{"compound": "tetragonal HfO2:Si (P42/nmc, Si at 6.25% of cations)", "system": "Hf30Si2O64 SQS supercell, one configuration, matched to the polar phase's (111) plane at 0% biaxial strain, own lowest-energy orientation", "method": "r2SCAN+rVV10", "remark": "the tetragonal cell is distorted, and is tetragonal only on average", "mean BEC of Si [e]": 3.90, "mean BEC of Hf [e]": 5.19, "mean BEC of O [e]": -2.55}
{"compound": "silicon-doped ZrO2 in the polar Pca2_1 phase, Si on 6.25% of cation sites", "system": "(111) film, ε_xx = ε_yy = -1%, single SQS cell (Zr30Si2O64)", "method": "r2SCAN+rVV10", "mean BEC of Si [e]": 4.19, "mean BEC of Zr [e]": 5.34, "mean BEC of O [e]": -2.64}